Calculated properties

Compound; Symmetry; Case; Theory; Remark; Result
monoclinic Hf2Sc3N4; C2/m; (001) facet, d_slab = 20.2 Å; PET-OMAD-S (machine-learned potential); -; surface energy 1.80 J/m2
monoclinic cobalt pyrovanadate (Co2V2O7); C2/m; (110) facet, d_slab = 9.8 Å; r²SCAN; -; net magnetic moment μ 0.55 μB/atom
InSn3Se4; P4/mmm; -; HSE03; -; calculated energy gap 0.00 eV
orthorhombic ordered Hg0.5Zn0.5Te; Pmn21; -; mBEEF; -; calculated energy gap 0.27 eV
rhombohedral WVNb2C3; R3m; -; r2SCAN+SOC; doubtful: it includes the strain energy of another functional's geometry; enthalpy of formation -0.40 eV per atom
rhombohedral Ga3B2P3Sb2; R3m; -; vdW-DF2; doubtful: it includes the strain energy of another functional's geometry; enthalpy of formation 0.11 eV per atom
monoclinic Li4SeO5; C2/c; (001) facet, d_slab = 15.5 Å; TASK; -; IP 5.60 eV
rhombohedral Mo2VTi2; R-3m; -; r²SCAN; -; electronic density of states near the Fermi level (within about 0.4 eV) 1.157 states/eV per atom